Calculated properties

monoclinic Cu₄PbS₄Se₂Si in Cm, monoclinic, (001)-plane biaxial strain: -3.6%, cell clamped out of plane | hybrid DFT (HSE06) (remark: doubtful) | theoretical smallest direct gap: 0.216 eV
orthorhombic AlBGa₄N₈Y₂ in Amm2, orthorhombic | r2SCAN50 | theoretical smallest direct gap: 5.615 eV | median energy of the optical transitions: 10.83 eV